r²SCAN run on AgSbSe3 [C2/m], (100) facet, 20.4 Å film finished: near-Fermi-level density of states (DOS, window half-width ≈ 0.2 eV) = 0.516 states/eV per atom
DFT-LDA run on Ag6Y2Ca [P6/mmm] finished: near-Fermi-level density of states (DOS, window half-width ≈ 0.2 eV) = 0.616 states/eV per atom
r2SCAN+rVV10 run on NiMnS4 [C2/m], 2D slab, 2 layers finished: near-Fermi-level density of states (DOS, window half-width ≈ 0.2 eV) = 0.143 states/eV per atom, highest spin magnetic moment among all atomic sites = 3.021 Bohr magnetons
GGA-PBEsol run on In2Ag8Mg [C2/m], (100) facet, 13.9 Å film (remark: doubtful) finished: near-Fermi-level density of states (DOS, window half-width ≈ 0.2 eV) = 0.306 states/eV per atom
HSE run on TaW4Mo5 [P4/mmm], (101) surface, 12.4 Å film (remark: doubtful) finished: near-Fermi-level density of states (DOS, window half-width ≈ 0.2 eV) = 0.542 states/eV per atom
r²SCAN run on RuCo4Ni3 [Pmm2], (110) surface, 6.1 Å film finished: near-Fermi-level density of states (DOS, window half-width ≈ 0.2 eV) = 0.869 states/eV per atom, spin polarisation of the electronic states near the Fermi level = -67.73 %, highest spin magnetic moment among all atomic sites = 2.092 Bohr magnetons
r²SCAN run on CoRu3WSi5 [P4mm], (110) facet, 8.2 Å film finished: near-Fermi-level density of states (DOS, window half-width ≈ 0.2 eV) = 0.483 states/eV per atom
MS-PBEl run on Ta2PdAl3 [P63/mmc], (10-10) surface, 13.4 Å film finished: near-Fermi-level density of states (DOS, window half-width ≈ 0.2 eV) = 0.570 states/eV per atom
HSE run on Al2NiPd3Zr2 [P3m1] finished: near-Fermi-level density of states (DOS, window half-width ≈ 0.2 eV) = 0.508 states/eV per atom
GGA-PBEsol run on AuPd3Mg4 [R-3m], (11-20) facet, 9.0 Å film finished: near-Fermi-level density of states (DOS, window half-width ≈ 0.2 eV) = 0.367 states/eV per atom
DFT-LDA run on CuCoTi6 [I4/mmm], (100) facet, 10.5 Å film finished: near-Fermi-level density of states (DOS, window half-width ≈ 0.2 eV) = 1.222 states/eV per atom
GGA-PBEsol run on CuPt3Mn [Cmcm], (110) facet, 7.6 Å film (remark: not the ground state) finished: near-Fermi-level density of states (DOS, window half-width ≈ 0.2 eV) = 0.870 states/eV per atom, spin polarisation of the electronic states near the Fermi level = 24.45 %, highest spin magnetic moment among all atomic sites = 3.861 Bohr magnetons
r2SCAN+SOC run on In4La3Mg2 [C2/m] finished: near-Fermi-level density of states (DOS, window half-width ≈ 0.2 eV) = 0.560 states/eV per atom
rev-vdW-DF2 run on InPd2Mg3 [P4/mmm], (110) facet, 8.7 Å film finished: near-Fermi-level density of states (DOS, window half-width ≈ 0.2 eV) = 0.477 states/eV per atom
BEEF-vdW run on Zn6Cu6Mg [P6/mmm], (10-11) facet, 11.4 Å film (remark: doubtful) finished: near-Fermi-level density of states (DOS, window half-width ≈ 0.2 eV) = 0.335 states/eV per atom
HSE run on PtScMg [Pnma], (001) facet, 16.5 Å film finished: near-Fermi-level density of states (DOS, window half-width ≈ 0.2 eV) = 0.475 states/eV per atom